DFT results

Crystal & Space group & Case & Functional & Remark & Result \\
\hline
alpha-ThC$_{2}$ & - & He in an interstitial position & r2SCAN meta-GGA & in a cell of 18 atoms & E$_{b}$ of one added He atom -1.96 eV; change in cell volume induced by one extra helium atom 9.8 Å^3 \\
GaRh$_{3}$As & P4/nmm, #129 & He in an interstitial position & r2SCAN meta-GGA & in a cell of 20 atoms & E$_{b}$ of one added He atom -1.63 eV; change in cell volume induced by one extra helium atom 3.4 Å^3 \\
Zr2Ti6N8Te & Cmmm & interstitial He & r2SCAN meta-GGA & in a cell of 34 atoms & E$_{b}$ of one added He atom -0.28 eV; change in cell volume induced by one extra helium atom 0.5 Å^3 \\
NbTi$_{4}$ZrRbSi$_{10}$Sb$_{2}$ & Imm2, #44 & He in an interstitial position & r2SCAN meta-GGA & - & E$_{b}$ of one added He atom -0.90 eV; change in cell volume induced by one extra helium atom 7.6 Å^3; He-induced change in net cell magnetic moment (one atom added) 0.00 μB \\